Computed values

DFT-r2SCAN run on orthorhombic AsGeRh₂ (space group Pmn2₁, #31) finished: per-atom electron population of the occupied As(4s) states = 1.6, normalized first moment of the occupied As 4s projected density of states about EF = -12.13 eV, per-atom electron population of the occupied As(4p) states = 3.3, normalized first moment of the occupied As 4p projected density of states about EF = -4.68 eV
r2SCAN+U run on triclinic CoIr₃O₁₂Sr₄ (space group P-1, #2) finished: per-atom electron population of the occupied Co(3d) states = 7.1, normalized first moment of the occupied Co 3d projected density of states about EF = -3.60 eV, per-atom electron population of the occupied Ir(5d) states = 6.5, normalized first moment of the occupied Ir 5d projected density of states about EF = -4.26 eV, per-atom electron population of the occupied O(2p) states = 5.1, normalized first moment of the occupied O 2p projected density of states about EF = -3.86 eV
DFT-r2SCAN run on PtCuAgIn (space group F-43m) finished: per-atom electron population of the occupied Pt(5d) states = 9.2, normalized first moment of the occupied Pt 5d projected density of states about EF = -3.20 eV, per-atom electron population of the occupied Cu(3d) states = 9.8, normalized first moment of the occupied Cu 3d projected density of states about EF = -2.53 eV, per-atom electron population of the occupied Ag(4d) states = 9.8, normalized first moment of the occupied Ag 4d projected density of states about EF = -5.42 eV
r2SCAN+rVV10 run on triclinic O₇P₄S (space group P-1, #2) finished: per-atom electron population of the occupied P(3p) states = 1.5, DOS-weighted average of E − E_VBM over occupied P 3p states = -5.31 eV, per-atom electron population of the occupied O(2p) states = 4.8, DOS-weighted average of E − E_VBM over occupied O 2p states = -4.67 eV, per-atom electron population of the occupied S(3p) states = 4.4, DOS-weighted average of E − E_VBM over occupied S 3p states = -1.23 eV
DFT-r2SCAN run on BaMg2Sn2 (space group P4/nmm) finished: per-atom electron population of the occupied Ba(5p) states = 6.0, normalized first moment of the occupied Ba 5p projected density of states about EF = -13.98 eV, per-atom electron population of the occupied Sn(5s) states = 1.7, normalized first moment of the occupied Sn 5s projected density of states about EF = -7.18 eV, per-atom electron population of the occupied Sn(5p) states = 4.0, normalized first moment of the occupied Sn 5p projected density of states about EF = -1.94 eV
DFT-r2SCAN run on tetragonal Ba₂F₈TlY (space group I-4m2, #119) finished: per-atom electron population of the occupied Tl(6s) states = 1.9, DOS-weighted average of E − E_VBM over occupied Tl 6s states = -1.86 eV, per-atom electron population of the occupied Tl(6p) states = 0.4, DOS-weighted average of E − E_VBM over occupied Tl 6p states = -3.20 eV, per-atom electron population of the occupied Ba(5p) states = 5.9, DOS-weighted average of E − E_VBM over occupied Ba 5p states = -10.18 eV
DFT-r2SCAN run on tetragonal SrZn₁₁ (space group I4₁/amd, #141) finished: per-atom electron population of the occupied Zn(3d) states = 10, normalized first moment of the occupied Zn 3d projected density of states about EF = -7.84 eV
r2SCAN+rVV10 run on monoclinic Rb₃ScTe₆Y₂ (space group C2/m, #12) finished: per-atom electron population of the occupied Rb(4p) states = 6.0, DOS-weighted average of E − E_VBM over occupied Rb 4p states = -11.33 eV, per-atom electron population of the occupied Y(4d) states = 1.8, per-atom electron population of the occupied Sc(3d) states = 1.6, DOS-weighted average of E − E_VBM over occupied Sc 3d states = -1.86 eV, per-atom electron population of the occupied Te(5s) states = 1.8